At the DFT (PBE) level, Y3Co6Sb5 (space group Pmmn) shows a ΔHf of -0.5 eV atom⁻¹. According to r2SCAN meta-GGA, CaZnO2 (space group P-6m2) has a ΔHf of -2.2 eV atom⁻¹. At the PET-MAD-S 1.6 (machine-learned potential) level, PbCdSe2 (lead cadmium selenide) (space group R-3m, rhombohedral) shows a ΔHf of -0.7 eV atom⁻¹. At the PW91 level, GaInN2 (gallium indium nitride) (space group P4/mmm, tetragonal) (remark: doubtful: it includes the strain energy of another functional's geometry) shows a ΔHf of 0.2 eV atom⁻¹. At the DFT (PBE) level, AlIn4AsSb4 (space group R3m, rhombohedral) shows a ΔHf of -0.1 eV atom⁻¹. At the MACE-MPA-0 (machine-learned potential) level, Os2GaP (osmium gallium phosphide) (space group P21, monoclinic) shows a ΔHf of -0.1 eV atom⁻¹. At the DFT (PBE) level, TiHfSrBaO6 (space group F-43m, cubic) (remark: doubtful: it includes the strain energy of another functional's geometry) shows a ΔHf of -3.2 eV atom⁻¹. At the DFT (PBEsol) level, WMoMnB2 (space group Cmmm) shows a ΔHf of -0.5 eV atom⁻¹. According to DFT-LDA, BiNbP2I2 (space group P2/m) (remark: doubtful: it includes the strain energy of another functional's geometry) has a ΔHf of -0.1 eV atom⁻¹. At the r2SCAN meta-GGA level, HfZr2GeS8 (space group Pmm2) (remark: doubtful: it includes the strain energy of another functional's geometry) shows a ΔHf of -1.3 eV atom⁻¹. According to MACE-MPA-0 (machine-learned potential), Eu3La3Ga2O10 (space group Fmm2) has a ΔHf of -2.8 eV atom⁻¹. At the rev-vdW-DF2 level, full-Heusler Pd2LiGe shows a ΔHf of -0.5 eV atom⁻¹. According to SevenNet-0 (machine-learned potential), MnAuCoNi5 intermetallic (space group Pmmm, orthorhombic) has a ΔHf of 0.1 eV atom⁻¹. According to DFT (PBE), Ca6AuGa intermetallic (space group C2/m, monoclinic) has a ΔHf of -0.3 eV atom⁻¹. At the DFT-LDA level, NaMo2O4 (sodium molybdenum oxide) (space group Fd-3m, cubic) (remark: not the ground state; doubtful: it includes the strain energy of another functional's geometry) shows a ΔHf of -1.9 eV atom⁻¹. According to DFT-LDA, Ti2Ni2AlP (titanium nickel aluminum phosphide) (space group R3m, rhombohedral) has a ΔHf of -0.8 eV atom⁻¹. According to r2SCAN meta-GGA, Re2MoO9 (rhenium molybdenum oxide) (space group I4/mmm, tetragonal) (I4/mmm ordering, 56% unlike pairs) (remark: doubtful: it includes the strain energy of another functional's geometry) has a ΔHf of -1.8 eV atom⁻¹. At the DFT (PBE) level, PbCaW2S6 (space group P4/mmm) shows a ΔHf of -0.6 eV atom⁻¹. At the DFT (PBEsol) level, CoRh3 (space group Cmmm) shows a ΔHf of 0.3 eV atom⁻¹. According to DFT (PBEsol), Ga5AlN6 (gallium aluminum nitride) (space group P3m1, trigonal) has a ΔHf of -0.8 eV atom⁻¹. According to DFT-LDA, NbSiC2 (space group Pm, monoclinic) has a ΔHf of 0.1 eV atom⁻¹. At the MACE-MPA-0 (machine-learned potential) level, CdCuS2 (cadmium copper sulfide) (space group R3m, rhombohedral) shows a ΔHf of -0.3 eV atom⁻¹. At the DFT (PBEsol) level, CuAlCr2Se6 (copper aluminum chromium selenide) (space group R3, rhombohedral) shows a ΔHf of -0.4 eV atom⁻¹. According to r2SCAN meta-GGA, Sc2TiAlO6 (space group P4/mmm) has a ΔHf of -3.1 eV atom⁻¹.